Computed values

Cs$_{10}$Ge$_{4}$MoS$_{16}$ (space group Cm, no. 8); DFT-HSE06; calculated minimum direct band gap: 2.43 eV; calculated band gap in the presence of spin-orbit coupling: 2.43 eV
Cu$_{3}$In$_{2}$Ga$_{3}$P$_{2}$S$_{6}$ (space group P$\bar{4}$m2, no. 115); DFT-HSE06; calculated minimum direct band gap: 1.49 eV